crystal & symmetry & method & formation energy referenced to the P2 phases of LiAlW$_{2}$O$_{8}$ and LiInW$_{2}$O$_{8}$ [meV/atom] \\
\hline
W$_{4}$InAlLi$_{2}$O$_{16}$ & C2 & DFT (PBE) & 11.98 \\